Computed values

Pd2Se3 (space group R-3c) was studied in r²SCAN, where its wavelength of the reflectance dip equals 690 nm and its dip reflectivity R_dip equals 54 %.
La2Pt4SnSi3 (space group P-4m2) was studied in r²SCAN, where its wavelength of the reflectance dip equals 540 nm and its dip reflectivity R_dip equals 43 %.
Within r²SCAN, Au3 Sn1 Sr2 (space group Imm2) is found to have a wavelength of the reflectance dip of 600 nm and a dip reflectivity R_dip of 47 %.
Within r²SCAN, Mg3 Rh1 Sn1 (space group Cmcm) is found to have a wavelength of the reflectance dip of 650 nm and a dip reflectivity R_dip of 48 %.
Within r²SCAN, Ag2 In1 La4 Pt1 (space group R-3m) is found to have a wavelength of the reflectance dip of 700 nm and a dip reflectivity R_dip of 52 %.
Co1 Cu2 Sc2 (space group I4/mmm) was studied in r²SCAN, where its wavelength of the reflectance dip equals 540 nm and its dip reflectivity R_dip equals 41 %.
Ca1 Ge3 Rh1 (space group I4mm) was studied in r²SCAN, where its wavelength of the reflectance dip equals 520 nm and its dip reflectivity R_dip equals 45 %.
Ge2 La1 Ni1 (space group Cmcm) was studied in r²SCAN, where its wavelength of the reflectance dip equals 440 nm and its dip reflectivity R_dip equals 42 %.
Ca2 Ge3 Ir4 Ta1 (space group P-4m2) was studied in r²SCAN, where its wavelength of the reflectance dip equals 500 nm and its dip reflectivity R_dip equals 39 %.
Within r2SCAN+rVV10, Ca2 P1 Sn1 (space group Cmcm) is found to have a wavelength of the reflectance dip of 620 nm and a dip reflectivity R_dip of 40 %.
Au1 La4 Pt2 (space group I41/amd) was studied in r²SCAN, where its wavelength of the reflectance dip equals 390 nm and its dip reflectivity R_dip equals 24 %.
La4 Zn1 (space group I4/mmm) was studied in r²SCAN, where its wavelength of the reflectance dip equals 620 nm and its dip reflectivity R_dip equals 61 %.
Al1 La2 Mg1 O6 (space group R-3) was studied in r²SCAN, where its wavelength of the reflectance dip equals 580 nm and its dip reflectivity R_dip equals 4 %.
Within r²SCAN, CaIrPN (space group P4/nmm) is found to have a wavelength of the reflectance dip of 440 nm and a dip reflectivity R_dip of 23 %.
Within r²SCAN, Ti2Rh3Al (space group P-3m1) is found to have a wavelength of the reflectance dip of 490 nm and a dip reflectivity R_dip of 44 %.
Within r²SCAN, Ge1 La1 Zn1 (space group P-6m2) is found to have a wavelength of the reflectance dip of 580 nm and a dip reflectivity R_dip of 37 %.
Within r²SCAN, Ag1 Hf2 N1 Zr1 (space group P4/mmm) is found to have a wavelength of the reflectance dip of 520 nm and a dip reflectivity R_dip of 48 %.
HfZr2NiAu2Al3 (space group Amm2) was studied in r²SCAN, where its wavelength of the reflectance dip equals 520 nm and its dip reflectivity R_dip equals 49 %.
HfAu4 (space group I4/m) was studied in r²SCAN, where its wavelength of the reflectance dip equals 440 nm and its dip reflectivity R_dip equals 50 %.
Within r²SCAN, Al1 Ca2 Cu1 (space group Amm2) is found to have a wavelength of the reflectance dip of 580 nm and a dip reflectivity R_dip of 58 %.
Within r²SCAN, ordered Ta0.875Nb0.125 (space group I4/mmm) is found to have a wavelength of the reflectance dip of 550 nm and a dip reflectivity R_dip of 36 %.
Ge1 Ni5 Sc6 (space group Immm) was studied in r²SCAN, where its wavelength of the reflectance dip equals 600 nm and its dip reflectivity R_dip equals 33 %.
Within r²SCAN, In6 Ir1 Sr2 (space group P-3m1) is found to have a wavelength of the reflectance dip of 480 nm and a dip reflectivity R_dip of 53 %.
Cu1 Ga1 Mg1 Rh1 (space group F-43m) was studied in r²SCAN, where its wavelength of the reflectance dip equals 440 nm and its dip reflectivity R_dip equals 32 %.
Ag5Se2F2 (space group C2/m) was studied in r²SCAN, where its wavelength of the reflectance dip equals 670 nm and its dip reflectivity R_dip equals 16 %.
B1 Ga1 La1 Ni3 (space group P6/mmm) was studied in r²SCAN, where its wavelength of the reflectance dip equals 650 nm and its dip reflectivity R_dip equals 45 %.
Ca3 Si4 (space group Immm) was studied in r²SCAN, where its wavelength of the reflectance dip equals 620 nm and its dip reflectivity R_dip equals 25 %.
Within r²SCAN, Sc8GeTe4Se3 (space group R-3m) is found to have a wavelength of the reflectance dip of 420 nm and a dip reflectivity R_dip of 26 %.
Nb2 Ni1 Zn3 (space group P63/mmc) was studied in r²SCAN, where its wavelength of the reflectance dip equals 400 nm and its dip reflectivity R_dip equals 49 %.
Cs1 S8 Ta4 (space group R-3m) was studied in r2SCAN+rVV10, where its wavelength of the reflectance dip equals 450 nm and its dip reflectivity R_dip equals 12 %.
Ca1 Ge3 Zn4 (space group P4/mmm) was studied in r²SCAN, where its wavelength of the reflectance dip equals 600 nm and its dip reflectivity R_dip equals 52 %.
Se2 Ta2 Te1 (space group P21/m) was studied in r²SCAN, where its wavelength of the reflectance dip equals 740 nm and its dip reflectivity R_dip equals 33 %.